Task: estimate the DFT (PBEsol) result for the intermetallic Ti3Ru(010) surface (Immm) (13.3 Å thick layer).
Answer: surface energy 2.26 J/m2

Q: What does AM05 give for intermetallic Mg6IrPd2 (P-3m1)?
A: The density of states within about 0.4 eV of the Fermi level is 0.351 states/eV per atom.